Calculated properties

## monoclinic CaMgK2I6 (space group Pm), cell parameters taken from CaMgTl2I6
r2SCAN+rVV10 results
remark: without LO-TO splitting
highest-frequency Γ mode without LO–TO splitting: 235 cm⁻¹